Calculated properties

We ran hybrid DFT (HSE06) on a substitutional nitrogen impurity (N_O) in amorphous InGaZnO4 prepared by melt quenching at 3 K/ps (n-type limit (EF at the CBM), chemical potentials set by ½N2 and ½O2, original first shell of the O site: Ga at 1.84 Å, In at 2.06 and 2.12 Å) (remark: a learned potential made the glass; not checked against measurements, and a related check on crystals missed; a single hole may be bound too weakly; one site in one model) and found that its defect formation energy, q = 0 is 4.57 eV. We ran DD-PBE0 on Cl_O in amorphous In-Ga-Zn-O (In:Ga:Zn = 3:2:1) (n-type limit (EF at the CBM), chemical potentials set by ½Cl2 and ½O2, original first shell of the O site: Ga at 1.84 Å, In at 2.08 and 2.11 Å) (remark: a learned potential made the glass; not checked against measurements; one site in one model) and found that its defect formation energy, q = +1 is 2.19 eV.